DFT results

Crystal	Case	Method	Remark	Result
neutral Sb atom interacting with a neutral Ir atom in vacuum	lowest electronic state found, relative to the separated-atom limit	scalar-relativistic LDA	not checked against measurements	interaction energy (0.9 Å apart) 485.4 eV; interaction energy (1 Å apart) 306.0 eV
neutral O atom interacting with a neutral Re atom in vacuum	lowest electronic state found, relative to the separated-atom limit	scalar-relativistic LDA	not checked against measurements	interaction energy (0.2 Å apart) 9369.7 eV; interaction energy (0.25 Å apart) 5742.6 eV; interaction energy (0.3 Å apart) 3721.8 eV; interaction energy (0.35 Å apart) 2478.5 eV; interaction energy (0.4 Å apart) 1703.6 eV; interaction energy (0.45 Å apart) 1207.5 eV
neutral Zr atom interacting with a neutral Lu atom in vacuum	lowest electronic state found, relative to the separated-atom limit	scalar-relativistic PBE0	not checked against measurements	interaction energy (1.4 Å apart) 34.78 eV; interaction energy (1.5 Å apart) 21.89 eV; interaction energy (1.6 Å apart) 13.53 eV; interaction energy (1.8 Å apart) 4.327 eV; interaction energy (2 Å apart) 0.650 eV; interaction energy (2.2 Å apart) -0.831 eV
neutral Ne atom interacting with a neutral Mn atom in vacuum	lowest electronic state found, relative to the separated-atom limit	scalar-relativistic MP2	not checked against measurements	interaction energy (1.5 Å apart) 5.624 eV; interaction energy (1.6 Å apart) 3.816 eV; interaction energy (1.8 Å apart) 1.929 eV; interaction energy (2 Å apart) 1.089 eV; interaction energy (2.2 Å apart) 0.658 eV; interaction energy (2.4 Å apart) 0.408 eV